Simulation summary

r²SCAN-D4//ωB97X-D3(BJ) predicts that the gas-phase ion-pair formation e⁻ + Si(SiMe3)F2 → SiF2⁻ + SiMe3⁺ + e⁻ (remark: not checked against measurements) has a thermochemical threshold E_th(0 K) of 7.36 eV.